Compound	Space group	Theory	Energy above hull [meV/atom]	Cohesive energy [eV/atom]	Density [g/cm³]	Formation energy with spin-orbit coupling [eV/atom]
BiRuO4	Pc, #7	r2SCAN meta-GGA	67	4.45	8.20	-1.044